| formula | space group | case | theory | result |
|---|---|---|---|---|
| full-Heusler Co2FeAl | - | neutral antisite Fe on the Al sublattice (FeAl), 32-atom supercell, elemental reference states | PET-OMat-S (machine-learned potential) | formation energy 1.30 eV |
| Ag3La | Fm-3m | - | PET-OMAD-S (machine-learned potential) | elastic constant C11 63.10 GPa; elastic constant C12 65.75 GPa; elastic constant C44 -4.62 GPa; highest zone-centre vibration of the computed cell 130.5 cm⁻¹ |